DFT results

When CaPbSn2F4I4 (P4mm, No. 99) (2 + 2 superlattice) is calculated with rev-vdW-DF2, the direction-averaged hole mass mh (harmonic mean) is 1.995 m_0.